DFT results

compound & method & remark & result \\
\hline
P2_1/m MoTe2(001)/P6_3/mmc Cr2AlC(0001) & r2SCAN+rVV10 & - & work of separation 2.00 J/m²; shortest distance across 2.45 Å; contact potential 0.11 eV \\
R-3m HgIn(01-12)/Fm-3m Ni(100) & r2SCAN+rVV10 & - & work of separation 2.84 J/m²; shortest distance across 2.57 Å; contact potential -1.04 eV \\
P-6m2 WC(10-10)/P-4m2 InGaAs2(112) [zincblende (110)] & r2SCAN+rVV10 & this method failed a lab check: work of separation & work of separation 1.63 J/m² \\
P-3m1 Sb2Te(0001)/P6/mmm YSi2(10-11) & r2SCAN+rVV10 & - & work of separation 0.66 J/m²; shortest distance across 2.82 Å; contact potential 0.26 eV \\
P-3m1 CaI2(0001)/Fdd2 Sr3P4(010) & r2SCAN+rVV10 & - & work of separation 0.23 J/m²; shortest distance across 3.49 Å; interface dipole -0.09 eV \\
I4/mmm Pt2Si(100)/P-42m AgIn5Se8(001) & r2SCAN+rVV10 & this method failed a lab check: work of separation & work of separation 0.80 J/m² \\
Ag(111) on Mo-ended SrMoO3(001) (cubic perovskite structure) & r2SCAN+rVV10 & - & work of separation 1.31 J/m²; work of adhesion (at most twice the metal's surface energy) 1.31 J/m²; contact angle 87 degrees; spacing 2.73 Å \\
Pm-3m NiAl(110)/F-43m GaP(110) & r2SCAN+rVV10 & this method failed a lab check: work of separation & work of separation 1.52 J/m² \\